Simulation summary

| crystal | space group | case | functional | remark | result |
|---|---|---|---|---|---|
| orthorhombic SO2Cl2 | #43 | under 1 GPa pressure | HSE06+D3 | - | calculated energy gap 5.89 eV |
| UAs | P63/mmc | started as NiAs type | GGA-PBEsol | - | energy difference ΔE with respect to the Pm-3m phase 71.85 meV per atom; Poisson's ratio (Voigt–Reuss–Hill average) 0.304; polycrystalline longitudinal sound velocity 3.535 km s⁻¹; polycrystalline shear wave velocity 1.877 km s⁻¹; Debye temperature derived from elastic moduli 218.2 K |
| tetragonal Cr-Pt compound Cr3Pt4 | #139 | using the Cr3Rh4 cell parameters | GGA-PBEsol | - | N(E) within ~0.2 eV of EF 1.059 states/eV per atom |
| tetragonal La-Fe-Ir-Sn compound LaFeIrSn2 | #119 | - | MACE-MPA-0 (machine-learned potential) | not the ground state | ΔEf -0.32 eV atom⁻¹ |
| cubic BiMg6SbN | #216 | - | HSE | - | N(E) within ~0.2 eV of EF 0.364 states/eV per atom |
| tetragonal Be2SnGeBi4 | #82 | - | GGA-PBEsol | - | atomic volume 28.9 Å³ per atom |
| monoclinic iron gallium iodide (FeGaI6) | #8 | under 1 GPa pressure | r2SCAN+D3(BJ) | - | atomic volume 39.2 Å³ per atom |
| cubic Ba-Y-Pt compound BaYPt4 | #216 | - | MACE-MPA-0 (machine-learned potential) | - | modulus of rigidity (Hill average) 36.76 GPa; isotropic Young's modulus in the Voigt–Reuss–Hill (VRH) scheme 100.2 GPa; elastic constant C11 162.2 GPa; elastic constant C12 101.6 GPa; elastic constant C44 41.85 GPa; Poisson's ratio (Voigt–Reuss–Hill average) 0.363 |
| trigonal Al-Co-Ni compound Al2Co7Ni | #156 | under 20 GPa pressure | SevenNet-l3i5 (machine-learned potential) | - | atomic volume 10.7 Å³ per atom |
| orthorhombic mercury cadmium sulfide (Hg3CdS4) | #38 | - | PET-OMAD-S (machine-learned potential) | - | atomic volume 25.2 Å³ per atom |
| ζ′-SnAu5 | - | - | MS-PBEl | - | R(589 nm) 69.08 %; refractive index n (λ = 589 nm) 1.780; 589 nm extinction coefficient 3.911; refractive index n (λ = 193 nm) 1.613; 193 nm extinction coefficient 1.738 |
| monoclinic rubidium copper silver selenide (RbCuAg2Se2) | #12 | - | HSE | - | atomic volume 32.0 Å³ per atom |